Computed values

Compound	Space group	Theory	Result
Ga5P3Sb2	Imm2	GGA-PBEsol	arithmetic mean of the Voigt and Reuss shear moduli 42.20 GPa; Young's modulus (Voigt–Reuss–Hill average) 104.9 GPa; Poisson's ratio (Voigt–Reuss–Hill average) 0.243; hardness (Vickers, empirical estimate) 6.373 GPa; longitudinal acoustic velocity (polycrystalline average) 5.029 km/s
Sc4Zr	I4/m, no. 87	SevenNet-l3i5 (machine-learned potential)	arithmetic mean of the Voigt and Reuss shear moduli 25.61 GPa; Young's modulus (Voigt–Reuss–Hill average) 67.88 GPa; single-crystal elastic constant C11 94.60 GPa; single-crystal elastic constant C12 47.44 GPa; single-crystal elastic constant C13 51.94 GPa; single-crystal elastic constant C33 89.89 GPa
BaSrPtI	P2_1/m, no. 11	PET-MAD-S 1.6 (machine-learned potential)	arithmetic mean of the Voigt and Reuss shear moduli 15.40 GPa; Young's modulus (Voigt–Reuss–Hill average) 39.61 GPa; Γ-point frequency of the computational cell's topmost phonon branch 139.3 cm-1; mixing enthalpy with respect to P21/m Sr2PtI and P21/m Ba2PtI -18.52 meV/atom; Poisson's ratio (Voigt–Reuss–Hill average) 0.286; longitudinal acoustic velocity (polycrystalline average) 2.805 km/s
Rb3Ag3Sb2	R-3m, no. 166	PET-OMat-S+D3(BJ) (machine-learned potential)	arithmetic mean of the Voigt and Reuss shear moduli 7.86 GPa; Young's modulus (Voigt–Reuss–Hill average) 20.80 GPa; single-crystal elastic constant C11 30.44 GPa; single-crystal elastic constant C12 11.43 GPa; single-crystal elastic constant C13 14.26 GPa; single-crystal elastic constant C33 37.90 GPa
Zn2HfO4	C2/m, no. 12	MACE-MPA-0+D3(BJ) (machine-learned potential)	arithmetic mean of the Voigt and Reuss shear moduli 44.99 GPa; Young's modulus (Voigt–Reuss–Hill average) 117.5 GPa; Poisson's ratio (Voigt–Reuss–Hill average) 0.305; longitudinal acoustic velocity (polycrystalline average) 4.810 km/s; shear sound speed (polycrystalline) 2.547 km/s; θD from elastic constants 362.6 K
Cu2ZnSiSe2Te2	Fmm2, no. 42	LDA	arithmetic mean of the Voigt and Reuss shear moduli 29.65 GPa; Young's modulus (Voigt–Reuss–Hill average) 77.86 GPa; Γ-point frequency of the computational cell's topmost phonon branch 373.1 cm-1; Poisson's ratio (Voigt–Reuss–Hill average) 0.313; longitudinal acoustic velocity (polycrystalline average) 4.359 km/s; shear sound speed (polycrystalline) 2.275 km/s
SrMg3SnN4	Cm, no. 8	SevenNet-0 (machine-learned potential)	arithmetic mean of the Voigt and Reuss shear moduli 46.16 GPa; Young's modulus (Voigt–Reuss–Hill average) 119.5 GPa; Poisson's ratio (Voigt–Reuss–Hill average) 0.294; longitudinal acoustic velocity (polycrystalline average) 6.117 km/s; shear sound speed (polycrystalline) 3.301 km/s; θD from elastic constants 448.8 K
ordered Si1.75Ge1.25P4	P1, no. 1	PET-MAD-S 1.6 (machine-learned potential)	arithmetic mean of the Voigt and Reuss shear moduli 34.09 GPa; Young's modulus (Voigt–Reuss–Hill average) 85.88 GPa; Γ-point frequency of the computational cell's topmost phonon branch 517.6 cm-1; mixing enthalpy with respect to P31c Si3P4 and P31c Ge3P4 0.883 meV/atom; Poisson's ratio (Voigt–Reuss–Hill average) 0.260; longitudinal acoustic velocity (polycrystalline average) 5.976 km/s
As2Sb2SeSTe4	P2/m, no. 10	rVV10	arithmetic mean of the Voigt and Reuss shear moduli 21.04 GPa; Young's modulus (Voigt–Reuss–Hill average) 52.85 GPa; Poisson's ratio (Voigt–Reuss–Hill average) 0.256
Cs3Bi3Te2SSe3	Cm	PET-OMat-S (machine-learned potential)	arithmetic mean of the Voigt and Reuss shear moduli 14.36 GPa; Young's modulus (Voigt–Reuss–Hill average) 36.59 GPa; Poisson's ratio (Voigt–Reuss–Hill average) 0.274; longitudinal acoustic velocity (polycrystalline average) 2.814 km/s; shear sound speed (polycrystalline) 1.571 km/s; θD from elastic constants 156.5 K
BaSr2Ca2Mg	I-4m2, no. 119	MACE-MPA-0 (machine-learned potential)	arithmetic mean of the Voigt and Reuss shear moduli 7.67 GPa; Young's modulus (Voigt–Reuss–Hill average) 19.46 GPa; Γ-point frequency of the computational cell's topmost phonon branch 160.7 cm-1; mixing enthalpy with respect to P4/mmm BaCa4Mg and P4/mmm BaSr4Mg 9.95 meV/atom; Poisson's ratio (Voigt–Reuss–Hill average) 0.269; longitudinal acoustic velocity (polycrystalline average) 3.108 km/s
SrCa3Au2Sb2	P-4m2, no. 115	SOGGA	arithmetic mean of the Voigt and Reuss shear moduli 28.77 GPa; Young's modulus (Voigt–Reuss–Hill average) 72.28 GPa; Γ-point frequency of the computational cell's topmost phonon branch 212.2 cm-1; mixing enthalpy with respect to Fm-3m Sr2AuSb and Fm-3m Ca2AuSb 7.753 meV/atom; Poisson's ratio (Voigt–Reuss–Hill average) 0.256; longitudinal acoustic velocity (polycrystalline average) 3.610 km/s
NbTiSiGe3	C2	PET-OMAD-S (machine-learned potential)	arithmetic mean of the Voigt and Reuss shear moduli 99.79 GPa; Young's modulus (Voigt–Reuss–Hill average) 240.5 GPa; Poisson's ratio (Voigt–Reuss–Hill average) 0.205; longitudinal acoustic velocity (polycrystalline average) 6.201 km/s; shear sound speed (polycrystalline) 3.777 km/s; θD from elastic constants 500.3 K
Y2AsTe	R-3m	PET-MAD-S 1.6 (machine-learned potential)	arithmetic mean of the Voigt and Reuss shear moduli 37.26 GPa; Young's modulus (Voigt–Reuss–Hill average) 92.54 GPa; single-crystal elastic constant C11 108.7 GPa; single-crystal elastic constant C12 29.45 GPa; single-crystal elastic constant C13 41.25 GPa; single-crystal elastic constant C33 96.49 GPa
Co3NiMn4	Im-3m, no. 229	PET-OMat-S (machine-learned potential)	arithmetic mean of the Voigt and Reuss shear moduli 85.87 GPa; Young's modulus (Voigt–Reuss–Hill average) 219.2 GPa; Γ-point frequency of the computational cell's topmost phonon branch 291.7 cm-1; mixing enthalpy with respect to Pm-3m NiMn and Pm-3m CoMn 0.230 meV/atom; Poisson's ratio (Voigt–Reuss–Hill average) 0.276; longitudinal acoustic velocity (polycrystalline average) 5.903 km/s
ordered ZnSe0.2Te0.8	I-4, no. 82	PET-OMAD-S (machine-learned potential)	arithmetic mean of the Voigt and Reuss shear moduli 23.36 GPa; Young's modulus (Voigt–Reuss–Hill average) 60.69 GPa; single-crystal elastic constant C11 76.30 GPa; single-crystal elastic constant C12 34.17 GPa; single-crystal elastic constant C13 40.51 GPa; single-crystal elastic constant C33 69.86 GPa